{"formula": "thermal ALD of Ir on Ir(100) from Ir(CH2CHCH2)(CO)3, then O3, then H2", "case": "doses: 10 Pa for 2 s then 100 Pa for 10 s then 100 Pa for 10 s, with 5 s purges", "xc": "a mean-field microkinetic model on r2SCAN+rVV10//rev-vdW-DF2 (worse than guessing on published processes)", "remark": "this model missed its lab check; the precursor already loosens a ligand as it lands; the model has no sink for the precursor's carbon, so any that stays limits growth", "lowest temperature of the ALD window (scanned from 50 to 400 °C) [°C]": 50}
{"formula": "thermal ALD of Ru on Ru(10-11) from Ru(CH2CHCHCH2)(PhEt), then O2, then H2", "case": "doses: 10 Pa for 2 s then 100 Pa for 10 s then 100 Pa for 10 s, with 5 s purges, PhEt: ethylbenzene", "xc": "a mean-field microkinetic model on r2SCAN+rVV10//rev-vdW-DF2 (worse than guessing on published processes)", "remark": "this model missed its lab check; the precursor already loosens a ligand as it lands; the model has no sink for the precursor's carbon, so any that stays limits growth; saturation is unsure, as dense layers rebuild the surface; the window has gaps", "lowest temperature of the ALD window (scanned from 50 to 400 °C) [°C]": 50}
{"formula": "thermal ALD of Ni on Ni(111) from Ni(iPr-dad)2, then O3", "case": "doses: 10 Pa for 2 s then 100 Pa for 10 s, with 5 s purges, iPr-dad: 1,4-diisopropyl-1,4-diazabutadiene", "xc": "a mean-field microkinetic model on optB88-vdW//rev-vdW-DF2 (worse than guessing on published processes)", "remark": "this model missed its lab check; the growth of metal is probably false, as such processes give oxides; the model has no sink for the precursor's carbon, so any that stays limits growth; saturation is unsure, as dense layers rebuild the surface", "lowest temperature of the ALD window (scanned from 50 to 400 °C) [°C]": 250}
{"formula": "thermal ALD of RhAl on Al/Rh-terminated RhAl(110) from [RhCl(PF3)2]2, then Al(CH3CH(CH2)CH3)3", "case": "doses: 10 Pa for 2 s then 100 Pa for 10 s, with 5 s purges", "xc": "a mean-field microkinetic model on optB88-vdW//rev-vdW-DF2 (worse than guessing on published processes)", "remark": "this model missed its lab check; the window may not be saturated; growth from the precursor alone may be false; saturation is unsure, as dense layers rebuild the surface; the window has gaps; near this end, the cycles swing, perhaps falsely, and their mean is taken", "lowest temperature of the ALD window (scanned from 50 to 400 °C) [°C]": 100, "highest temperature of the ALD window (scanned from 50 to 400 °C) [°C]": 225}